First-principles data

- ZnRh₂O₄ spinel: PBEsol+U calculated VBM–CBM gap 0.9 eV [measured: band gap = 2.2 eV (spinel, approximate value)]